a 3-atom Cu cluster on bare β-Si3N4(0001), lowest flat-lying form by r2SCAN+rVV10 (remark: the surface is metastable, as it has a lower form) => shortest Cu-Cu bond length in the cluster 2.46 angstrom, shortest distance to a surface N atom 1.89 angstrom, qB(cluster) 0.70 e, cluster-projected net spin moment, Hirshfeld scheme 1.5 Bohr magnetons, adhesion energy relative to the free cluster frozen in its supported geometry (positive = bound) 7.57 eV
Cu_2 adsorbed on Si(100)-(2×1) with every dimer terminated as NH₂–Si–Si–H and all NH₂ ends on the same side of the row, lowest flat-lying form by r2SCAN+rVV10 (remark: may include a change of the surface itself; an atom lies within the surface) => shortest Cu-Cu bond length in the cluster 2.27 angstrom, shortest distance to a surface H atom 1.74 angstrom, qB(cluster) 0.01 e, cluster-projected net spin moment, Hirshfeld scheme 0.0 Bohr magnetons, adhesion energy relative to the free cluster frozen in its supported geometry (positive = bound) 3.15 eV